DFT-r2SCAN predicts that Mg1 N2 Zr1 in No. 141 has a mean onsite force constant of the magnesium atoms of 131 N/m, a mean onsite force constant of the zirconium atoms of 296 N/m and a mean onsite force constant of the nitrogen atoms of 204 N/m.